{"formula": "Y6SnSb2Te3", "sg": "C2/m", "xc": "r2SCAN+rVV10", "average volume of yttrium atoms by Bader partitioning [Å3]": 17.1, "average volume of tin atoms by Bader partitioning [Å3]": 42.0, "average volume of antimony atoms by Bader partitioning [Å3]": 41.8, "average volume of tellurium atoms by Bader partitioning [Å3]": 41.8}
{"formula": "KBN₂H₆", "sg": "P2₁", "xc": "r2SCAN+rVV10", "average volume of potassium atoms by Bader partitioning [Å3]": 19.8, "average volume of boron atoms by Bader partitioning [Å3]": 2.9, "average volume of nitrogen atoms by Bader partitioning [Å3]": 13.7, "average volume of hydrogen atoms by Bader partitioning [Å3]": 6.9}
{"formula": "Sr₃Mg₇Ga₄ intermetallic", "sg": "C2/m", "xc": "r2SCAN", "average volume of strontium atoms by Bader partitioning [Å3]": 21.3, "average volume of magnesium atoms by Bader partitioning [Å3]": 12.9, "average volume of gallium atoms by Bader partitioning [Å3]": 49.4}
{"formula": "La₆IrPd₂ intermetallic", "sg": "P2₁/c", "xc": "r2SCAN", "average volume of lanthanum atoms by Bader partitioning [Å3]": 30.7, "average volume of iridium atoms by Bader partitioning [Å3]": 32.2, "average volume of palladium atoms by Bader partitioning [Å3]": 34.3}
{"formula": "barium yttrium manganese sulfide Ba₂YMnS₅", "sg": "Cmc2₁", "xc": "r2SCAN+rVV10", "average volume of barium atoms by Bader partitioning [Å3]": 25.7, "average volume of yttrium atoms by Bader partitioning [Å3]": 14.7, "average volume of manganese atoms by Bader partitioning [Å3]": 12.1, "average volume of sulfur atoms by Bader partitioning [Å3]": 30.9}
{"formula": "mercury cadmium bromide HgCd₃Br₈", "sg": "R3̄m", "xc": "r2SCAN+rVV10", "average volume of mercury atoms by Bader partitioning [Å3]": 20.7, "average volume of cadmium atoms by Bader partitioning [Å3]": 16.9, "average volume of bromine atoms by Bader partitioning [Å3]": 34.4}
{"formula": "CsLiSnCl4", "sg": "P21/m", "xc": "r2SCAN+rVV10", "average volume of cesium atoms by Bader partitioning [Å3]": 37.7, "average volume of lithium atoms by Bader partitioning [Å3]": 3.4, "average volume of tin atoms by Bader partitioning [Å3]": 25.0, "average volume of chlorine atoms by Bader partitioning [Å3]": 33.0}
{"formula": "sodium sulfide Na₂S", "sg": "P6₃/mmc", "xc": "r2SCAN", "average volume of sodium atoms by Bader partitioning [Å3]": 9.7, "average volume of sulfur atoms by Bader partitioning [Å3]": 40.9}
{"formula": "Zr₃NiPt₂ZnAl₂", "sg": "Amm2", "xc": "r2SCAN", "average volume of zirconium atoms by Bader partitioning [Å3]": 13.7, "average volume of nickel atoms by Bader partitioning [Å3]": 22.2, "average volume of platinum atoms by Bader partitioning [Å3]": 27.6, "average volume of zinc atoms by Bader partitioning [Å3]": 15.4, "average volume of aluminum atoms by Bader partitioning [Å3]": 9.6}
{"formula": "K2Sm2USe6", "sg": "C2/m", "xc": "r2SCAN+rVV10", "average volume of potassium atoms by Bader partitioning [Å3]": 22.2, "average volume of samarium atoms by Bader partitioning [Å3]": 18.7, "average volume of uranium atoms by Bader partitioning [Å3]": 20.8, "average volume of selenium atoms by Bader partitioning [Å3]": 40.1}
{"formula": "Cu₃Mg₃(AsO₄)₄", "sg": "P2₁/c", "xc": "r2SCAN+U", "average volume of copper atoms by Bader partitioning [Å3]": 10.2, "average volume of magnesium atoms by Bader partitioning [Å3]": 5.0, "average volume of arsenic atoms by Bader partitioning [Å3]": 7.6, "average volume of oxygen atoms by Bader partitioning [Å3]": 14.8}
{"formula": "BaAg2In2", "sg": "Pnma", "xc": "r2SCAN", "average volume of barium atoms by Bader partitioning [Å3]": 28.4, "average volume of silver atoms by Bader partitioning [Å3]": 26.1, "average volume of indium atoms by Bader partitioning [Å3]": 26.8}
{"formula": "CaMgZn₄ intermetallic", "sg": "F4̄3m", "xc": "r2SCAN", "average volume of calcium atoms by Bader partitioning [Å3]": 13.7, "average volume of magnesium atoms by Bader partitioning [Å3]": 7.7, "average volume of zinc atoms by Bader partitioning [Å3]": 21.5}
{"formula": "plutonium osmium phosphide PuOs₄P₁₂", "sg": "Im3̄", "xc": "r2SCAN", "average volume of plutonium atoms by Bader partitioning [Å3]": 19.0, "average volume of osmium atoms by Bader partitioning [Å3]": 16.3, "average volume of phosphorus atoms by Bader partitioning [Å3]": 15.0}
{"formula": "Tl3TmY2S6", "sg": "C2/m", "xc": "r2SCAN+rVV10", "average volume of thallium atoms by Bader partitioning [Å3]": 29.2, "average volume of thulium atoms by Bader partitioning [Å3]": 14.4, "average volume of yttrium atoms by Bader partitioning [Å3]": 14.4, "average volume of sulfur atoms by Bader partitioning [Å3]": 29.2}
{"formula": "VRu₂Pd intermetallic", "sg": "P4/mmm", "xc": "r2SCAN", "average volume of vanadium atoms by Bader partitioning [Å3]": 9.3, "average volume of ruthenium atoms by Bader partitioning [Å3]": 15.1, "average volume of palladium atoms by Bader partitioning [Å3]": 15.0}
{"formula": "Ba₂LaAsO₆", "sg": "Fm3̄m", "xc": "r2SCAN", "average volume of barium atoms by Bader partitioning [Å3]": 22.9, "average volume of lanthanum atoms by Bader partitioning [Å3]": 17.0, "average volume of arsenic atoms by Bader partitioning [Å3]": 6.0, "average volume of oxygen atoms by Bader partitioning [Å3]": 13.3}
{"formula": "HgC₁₂N₆H₈Br₂", "sg": "P1̄", "xc": "r2SCAN+rVV10", "average volume of mercury atoms by Bader partitioning [Å3]": 22.9, "average volume of carbon atoms by Bader partitioning [Å3]": 9.5, "average volume of nitrogen atoms by Bader partitioning [Å3]": 13.7, "average volume of hydrogen atoms by Bader partitioning [Å3]": 6.6, "average volume of bromine atoms by Bader partitioning [Å3]": 38.3}
{"formula": "C10H14N3NaO5S", "sg": "P-1", "xc": "r2SCAN+rVV10", "average volume of sodium atoms by Bader partitioning [Å3]": 8.6, "average volume of carbon atoms by Bader partitioning [Å3]": 8.8, "average volume of oxygen atoms by Bader partitioning [Å3]": 17.1, "average volume of nitrogen atoms by Bader partitioning [Å3]": 13.8, "average volume of hydrogen atoms by Bader partitioning [Å3]": 4.2, "average volume of sulfur atoms by Bader partitioning [Å3]": 31.7}
{"formula": "rubidium titanium selenide Rb₂TiSe₃", "sg": "Cmcm", "xc": "r2SCAN+rVV10", "average volume of rubidium atoms by Bader partitioning [Å3]": 29.1, "average volume of titanium atoms by Bader partitioning [Å3]": 10.5, "average volume of selenium atoms by Bader partitioning [Å3]": 40.0}
{"formula": "Ca₂Al(OH)₆I·2H₂O", "sg": "P1", "xc": "r2SCAN+rVV10", "average volume of calcium atoms by Bader partitioning [Å3]": 11.6, "average volume of aluminum atoms by Bader partitioning [Å3]": 3.2, "average volume of oxygen atoms by Bader partitioning [Å3]": 16.7, "average volume of hydrogen atoms by Bader partitioning [Å3]": 3.0, "average volume of iodine atoms by Bader partitioning [Å3]": 51.3}
{"formula": "C₁₇H₁₈OS₂", "sg": "Iba2", "xc": "r2SCAN+rVV10", "average volume of carbon atoms by Bader partitioning [Å3]": 10.7, "average volume of hydrogen atoms by Bader partitioning [Å3]": 6.9, "average volume of oxygen atoms by Bader partitioning [Å3]": 16.0, "average volume of sulfur atoms by Bader partitioning [Å3]": 25.7}
{"formula": "cobalt aluminum silicide CoAl₆Si₂", "sg": "P6̄2m", "xc": "r2SCAN", "average volume of cobalt atoms by Bader partitioning [Å3]": 29.9, "average volume of aluminum atoms by Bader partitioning [Å3]": 8.3, "average volume of silicon atoms by Bader partitioning [Å3]": 28.2}
{"formula": "Zr₄Zn₃In intermetallic", "sg": "P4/mmm", "xc": "r2SCAN", "average volume of zirconium atoms by Bader partitioning [Å3]": 17.3, "average volume of zinc atoms by Bader partitioning [Å3]": 19.7, "average volume of indium atoms by Bader partitioning [Å3]": 25.6}